DFT results

diamond (carbon), single vacancy, charge -2, spin 1, about C3v symmetry, nucleus: C with 4 C at 1.54 to 1.55 Å, 2.45 Å from the atom with the most spin, mean of 6 alike / DD-PBE0 on HSE06 geometries / isotropic ¹³C hyperfine coupling a 14.9 MHz / axial ¹³C hyperfine coupling b (A∥ = a + 2b) 1.88 MHz / net spin on the atom (in its Voronoi cell) 0.029 electrons
3C-SiC in F-43m, O on C's site next to a vacancy of Si, 3C polytype, charge +1, spin 3/2, about C3v symmetry, nucleus: C with 4 Si at 1.88 to 1.89 Å, 2.91 Å from the atom with the most spin, mean of 3 alike / DD-PBE0 on HSE06 geometries (remark: a state with opposed spins is lower; not HSE06's ground state) / isotropic ¹³C hyperfine coupling a 5.70 MHz / axial ¹³C hyperfine coupling b (A∥ = a + 2b) 1.72 MHz / net spin on the atom (in its Voronoi cell) 0.046 electrons
β-Si3N4 in P63/m, B on Si's site next to C on Si's site, charge 0, spin 1/2, about C1 symmetry, nucleus: C with 3 N at 1.34 to 1.44 Å, part of the defect, 2.57 Å from the atom with the most spin / r2SCAN on HSE06 geometries (remark: in a test radical the isotropic part was over 25% off the all-electron value) / isotropic ¹³C hyperfine coupling a 0.35 MHz / axial ¹³C hyperfine coupling b (A∥ = a + 2b) 0.84 MHz
quartz (silica) in P3221, defect pair of a C-for-O substitution and a C-for-O substitution, charge -1, spin 1/2, about C1 symmetry, nucleus: C with 1 C at 1.48 Å and 2 Si at 1.80 to 1.82 Å, part of the defect, 1.48 Å from the atom with the most spin / DD-PBE0 on HSE06 geometries / isotropic ¹³C hyperfine coupling a 32.3 MHz / axial ¹³C hyperfine coupling b (A∥ = a + 2b) 33.6 MHz / net spin on the atom (in its Voronoi cell) 0.375 electrons
alpha-Al2O3 in R-3c, C on Al's site next to interstitial H, charge +1, spin 1/2, about C1 symmetry, nucleus: C with 3 O at 1.38 to 1.40 Å, part of the defect and with the most spin / HSE06 hybrid DFT (remark: this charge is never the stable one) / isotropic ¹³C hyperfine coupling a 421 MHz / axial ¹³C hyperfine coupling b (A∥ = a + 2b) 78.5 MHz / net spin on the atom (in its Voronoi cell) 0.669 electrons / net s spin on the atom (in its PAW sphere) 0.067 electrons / net p spin on the atom (in its PAW sphere) 0.390 electrons
diamond cubic Si in Fd-3m, Ga on Si's site next to interstitial C, charge 0, spin 1/2, about C2v symmetry, nucleus: C with 2 Si at 1.82 Å and 1 Ga at 1.92 Å, part of the defect and with the most spin / PBEsol on HSE06 geometries / isotropic ¹³C hyperfine coupling a 38.5 MHz / axial ¹³C hyperfine coupling b (A∥ = a + 2b) 37.6 MHz / net spin on the atom (in its Voronoi cell) 0.441 electrons